Calculated properties

When amorphous Ta0.9Si0.1O2.45 on 4H-SiC is calculated with r²SCAN (remark: a learned potential made the glass), the density of the dielectric is 6.318 g/cm³ and the ion-clamped dielectric constant of the insulator is 3.670.
We ran r²SCAN on the interface between Ga₀.₈Si₀.₂O₁.₁₆N₀.₂₉ and GaN (remark: a learned potential made the glass) and found that its density of the dielectric is 4.208 g/cm³ and its ion-clamped dielectric constant of the insulator is 3.296.
We ran r²SCAN on amorphous MgO on GaAs (remark: a learned potential made the glass; this method failed its lab check) and found that its density of the dielectric is 2.906 g/cm³ and its ion-clamped dielectric constant of the insulator is 2.899.
We ran r²SCAN on the interface between Si₀.₆Zr₀.₄O₂ and Si (remark: a learned potential made the glass; this method failed its lab check) and found that its density of the dielectric is 3.211 g/cm³ and its ion-clamped dielectric constant of the insulator is 2.837.
We ran r²SCAN on the interface between La₀.₇B₀.₃O₁.₅ and Si (remark: a learned potential made the glass; this method failed its lab check) and found that its density of the dielectric is 5.440 g/cm³ and its ion-clamped dielectric constant of the insulator is 3.713.
When the interface between Zr₀.₇Si₀.₃O₂ and 4H-SiC is calculated with r²SCAN (remark: a learned potential made the glass), the density of the dielectric is 4.330 g/cm³ and the ion-clamped dielectric constant of the insulator is 3.728.
We ran r²SCAN on amorphous Ga0.9Hf0.1O1.55 on GaN (remark: a learned potential made the glass) and found that its density of the dielectric is 5.548 g/cm³ and its ion-clamped dielectric constant of the insulator is 3.504.
We ran r²SCAN on the interface between Zr₀.₇Ca₀.₃O₁.₇ and Si₃Ge (remark: a learned potential made the glass; this method failed its lab check) and found that its density of the dielectric is 4.410 g/cm³ and its ion-clamped dielectric constant of the insulator is 3.891.
We ran r²SCAN on amorphous Mg0.8Ti0.2O0.87N0.22 on GaSb (remark: a learned potential made the glass; this method failed its lab check) and found that its density of the dielectric is 3.144 g/cm³ and its ion-clamped dielectric constant of the insulator is 3.673.
When the interface between Sn₀.₈La₀.₂O₁.₉ and 4H-SiC is calculated with r²SCAN (remark: a learned potential made the glass), the density of the dielectric is 6.103 g/cm³ and the ion-clamped dielectric constant of the insulator is 3.932.
When the interface between Dy₀.₇Hf₀.₃O₁.₆₅ and GaN is calculated with r²SCAN (remark: a learned potential made the glass), the density of the dielectric is 8.387 g/cm³ and the ion-clamped dielectric constant of the insulator is 3.843.
We ran r²SCAN on the interface between Si₀.₈Ti₀.₂O₂ and GaN (remark: a learned potential made the glass) and found that its density of the dielectric is 2.360 g/cm³ and its ion-clamped dielectric constant of the insulator is 2.444.
We ran r²SCAN on the interface between Al₂Sn₂O₇ and single-layer WSe₂ (remark: a learned potential made the glass; this method failed its lab check) and found that its density of the dielectric is 4.814 g/cm³ and its ion-clamped dielectric constant of the insulator is 3.376.
When amorphous Ge0.9Dy0.1O1.95 on 4H-SiC is calculated with r²SCAN (remark: a learned potential made the glass), the density of the dielectric is 4.085 g/cm³ and the ion-clamped dielectric constant of the insulator is 2.720.
We ran r²SCAN on the interface between Al₂Hf₂O₇ and 4H-SiC (remark: a learned potential made the glass) and found that its density of the dielectric is 6.537 g/cm³ and its ion-clamped dielectric constant of the insulator is 3.517.
When amorphous Ca0.6Ta0.4O1.6 on GaN is calculated with r²SCAN (remark: a learned potential made the glass), the density of the dielectric is 5.170 g/cm³ and the ion-clamped dielectric constant of the insulator is 3.352.
We ran r²SCAN on the interface between Si₀.₇Zr₀.₃O₂ and 4H-SiC (remark: a learned potential made the glass) and found that its density of the dielectric is 2.932 g/cm³ and its ion-clamped dielectric constant of the insulator is 2.623.
When the interface between Si₀.₉Sc₀.₁O₁.₉₅ and GaN is calculated with r²SCAN (remark: a learned potential made the glass), the density of the dielectric is 2.341 g/cm³ and the ion-clamped dielectric constant of the insulator is 2.259.
We ran r²SCAN on the interface between Mg₀.₇Tb₀.₃O₁.₁₅ and GaN (remark: a learned potential made the glass) and found that its density of the dielectric is 4.920 g/cm³ and its ion-clamped dielectric constant of the insulator is 3.271.
When the interface between Ca₀.₇Be₀.₃O and GaN is calculated with r²SCAN (remark: a learned potential made the glass), the density of the dielectric is 2.745 g/cm³ and the ion-clamped dielectric constant of the insulator is 3.055.
When the interface between Zr₀.₈Dy₀.₂O₁.₉ and InGaAs₂ is calculated with r²SCAN (remark: a learned potential made the glass; this method failed its lab check), the density of the dielectric is 6.002 g/cm³ and the ion-clamped dielectric constant of the insulator is 4.476.
When the interface between Dy₀.₈Zn₀.₂O₁.₄ and InP is calculated with r²SCAN (remark: a learned potential made the glass; this method failed its lab check), the density of the dielectric is 7.843 g/cm³ and the ion-clamped dielectric constant of the insulator is 3.862.
When the interface between Hf₀.₈Al₀.₂O₁.₉ and 4H-SiC is calculated with r²SCAN (remark: a learned potential made the glass), the density of the dielectric is 7.823 g/cm³ and the ion-clamped dielectric constant of the insulator is 3.777.
When the interface between Be₀.₆Ti₀.₄O₁.₄ and GaN is calculated with r²SCAN (remark: a learned potential made the glass), the density of the dielectric is 2.994 g/cm³ and the ion-clamped dielectric constant of the insulator is 3.833.
We ran r²SCAN on the interface between HfO₁.₇₁N₀.₁₉ and 4H-SiC (remark: a learned potential made the glass) and found that its density of the dielectric is 9.211 g/cm³ and its ion-clamped dielectric constant of the insulator is 4.431.